crystal & method & remark & E$_{ads}$ (vs. isolated atom, negative = bound) [eV] \\
\hline
isolated Ru adatom on 2 ML of pseudomorphic Rh on Cu(111) & RPBE & the same calculation in r2SCAN+rVV10 missed its lab check on metal adatoms; the adatom is metastable, as it's lower once it enters or rearranges the surface; the adatom is partly embedded, or the surface buckles under it; probably depends on the cell's size; functionals disagree on its spin; the added element's arrangement is assumed & -3.926 \\
single Cl atom adsorbed on Rh(100) & r²SCAN+rVV10 & not checked against measurements; the program warned about an electronic state & -4.056 \\
a single Cu adatom on one layer of pseudomorphic Ru on Pt(111) & RPBE & the same calculation in r2SCAN+rVV10 missed its lab check on metal adatoms; the added element's arrangement is assumed & -3.110 \\
one Ti atom adsorbed on the Au(111) slab with an applied equibiaxial tensile strain of 1.5% & DFT (PBEsol) & the same calculation in r2SCAN+rVV10 missed its lab check on metal adatoms & -4.425 \\
a single Bi adatom on Si(111), with one H on each top Si atom & r²SCAN+rVV10 & this method missed its lab check on metal adatoms; it has partly or wholly broken a bond of the surface & -1.094 \\
single Zn atom adsorbed on Ir(100) & r²SCAN+rVV10 & this method missed its lab check on metal adatoms & -3.093 \\
Mg adatom/4H-SiC(0001):H (one H on each outermost Si) & rev-vdW-DF2 & the same calculation in r2SCAN+rVV10 missed its lab check on metal adatoms & -0.125 \\
single Co adatom on the Co/Al(111) surface alloy with 25% Co in the top layer & RPBE & the same calculation in r2SCAN+rVV10 missed its lab check on metal adatoms; the adatom is metastable, as it's lower once it enters or rearranges the surface; the adatom is partly embedded, or the surface buckles under it; probably depends on the cell's size; the clean slab's structure differs between functionals; the added element's arrangement is assumed & -5.325 \\